{"compound": "CdBiO3", "space_group": "#146", "method": "hybrid DFT (HSE06)", "elastic constant C44 [GPa]": 30.46, "Poisson's ratio (Hill average)": 0.352, "longitudinal speed of sound in a polycrystal [km/s]": 4.389, "transverse speed of sound in a polycrystal [km/s]": 2.098, "elastic Debye temperature [K]": 288.8}
{"compound": "YPt3P", "space_group": "I4mm", "method": "DFT (PBEsol)", "remark": "without LO-TO splitting", "highest zone-center phonon frequency [cm-1]": 464}
{"compound": "Cs2CdSnTe4", "space_group": "#121", "method": "DFT (PBEsol)", "calculated band gap [eV]": 0.80}
{"compound": "(010) HfNb3C2N2 surface", "space_group": "#8", "system": "7.7-Å-thick slab", "method": "optB88-vdW", "remark": "doubtful: it includes the strain energy of another functional's geometry", "surface energy [J/m2]": 3.20}
{"compound": "Ga6PAs2Sb3", "space_group": "#1", "system": "neutral V_Ga (site 6 of 6), periodic cell with 24 atoms", "method": "DFT (PBEsol)", "calculated gap between filled and empty levels [eV]": 0.000}
{"compound": "(100) CoPtNi2 surface", "space_group": "#139", "system": "5.4-Å-thick slab", "method": "DFT (r2SCAN)", "remark": "doubtful", "density of states within about 0.2 eV of the Fermi level [states/eV per atom]": 1.091}
{"compound": "CaTi2InGa3", "space_group": "#42", "method": "PET-OMat-S (machine-learned potential)", "volume [Å³/atom]": 19.2}
{"compound": "LiSbS", "space_group": "#11", "method": "DFT (r2SCAN)", "shortest distance between two atoms [Å]": 2.435}
{"compound": "Co2Pt3Cu", "space_group": "P4/mmm", "system": "(101) surface, 5.2 Å film", "method": "PBEsol+SOC", "density of states within about 0.2 eV of the Fermi level [states/eV per atom]": 1.201, "largest spin moment on one atom [μB]": 2.012, "largest orbital moment on one atom, in size [μB]": 0.154}
{"compound": "Ti2NbRuAl4", "space_group": "#47", "system": "neutral Ti_Al (next to 4 Al, 4 Nb and 4 Ti), periodic cell with 32 atoms", "method": "r²SCAN-L", "density of states within about 0.4 eV of the Fermi level [states/eV per atom]": 0.679}
{"compound": "(11-20) Be2HgZnTe4 surface", "space_group": "#156", "system": "8.3-Å-thick slab", "method": "hybrid DFT (HSE06)", "calculated smallest direct gap [eV]": 2.455}
{"compound": "(11-20) CoPt2Ni4 surface", "space_group": "#160", "system": "3.9-Å-thick slab", "method": "DFT (PBEsol)", "net magnetic moment [μB/atom]": 0.85}
{"compound": "ScIn4N5", "space_group": "#87", "method": "hybrid DFT (HSE06)", "calculated band gap [eV]": 1.63}
{"compound": "(001) BaCdO2 surface", "space_group": "#62", "system": "11.9-Å-thick slab", "method": "HSE03", "ionization energy [eV]": 5.89}
{"compound": "MoSnSe4", "space_group": "Pmmn", "method": "r²SCAN-L", "calculated band gap [eV]": 0.00}
{"compound": "Pt2CuGa", "space_group": "I4/mmm", "system": "neutral Cu-on-Pt antisite, 32-atom cell, from the pure elements", "method": "SevenNet-0 (machine-learned potential)", "formation energy [eV]": 0.64}
{"compound": "La5PSb4", "space_group": "I4/mmm", "method": "PET-MAD-S 1.6 (machine-learned potential)", "formation energy [eV/atom]": -1.54}
{"compound": "(110) LaTa2Fe3 surface", "space_group": "#123", "system": "4.3-Å-thick slab", "method": "AM05", "work function [eV]": 2.84}
{"compound": "(100) RbBaBr3 surface", "space_group": "#59", "system": "7.3-Å-thick slab", "method": "hybrid DFT (HSE06)", "electron affinity [eV]": 1.35}
{"compound": "(100) CaAuZn3 surface", "space_group": "#107", "system": "6.1-Å-thick slab", "method": "WC", "remark": "doubtful: it includes the strain energy of another functional's geometry", "surface energy [J/m2]": 1.24}
{"compound": "(0001) Pd8AuSn6 surface", "space_group": "#148", "system": "10.9-Å-thick slab", "method": "hybrid DFT (HSE06)", "remark": "doubtful: it includes the strain energy of another functional's geometry", "surface energy [J/m2]": 0.68}
{"compound": "Si6CGe5", "space_group": "C222", "system": "neutral Si vacancy (next to 1 C), 24-atom cell, from the pure elements", "method": "DFT (r2SCAN)", "formation energy [eV]": 2.21}
{"compound": "Sr2InGa3O8", "space_group": "#166", "method": "DFT (r2SCAN)", "bulk modulus [GPa]": 145}
{"compound": "Rh4Cu", "space_group": "I4/m", "system": "(110) surface, 12.6 Å film", "method": "rev-vdW-DF2", "density of states within about 0.2 eV of the Fermi level [states/eV per atom]": 1.360}